crystal  case  theory  remark  binding energy of the occupied level numbered 19 from the HOMO, degenerate sets counted once [eV]  binding energy of the occupied level numbered 20 from the HOMO, degenerate sets counted once [eV]  binding energy of the occupied level numbered 21 from the HOMO, degenerate sets counted once [eV]  binding energy of the occupied level numbered 22 from the HOMO, degenerate sets counted once [eV]
gaseous MoF4Cl  name: chlorotetrafluoromolybdenum  G0W0@ωB97X-D3(BJ)//ωB97X-D3(BJ)  not checked against measurements  26.1  35.7  36.4  37.5